DFT results

Q: What does r2SCAN on HSE06 geometries give for a substitutional aluminum impurity at the hafnium site adjacent to a vacancy on the oxygen sublattice (AlHf–VO) in o-HfO2 (No. 29) (charge 0, spin 1/2, on the O site with 4 Hf at a mean 2.18 Å, about C1 symmetry, nucleus: O with 4 Hf at 2.12 to 2.32 Å, 4.12 Å from the atom with the most spin) (remark: the electron may be partly the host's own; the sign means little, as η is near 1)?
A: The ¹⁷O nuclear quadrupole coupling e²Qq/h is -1.15 MHz.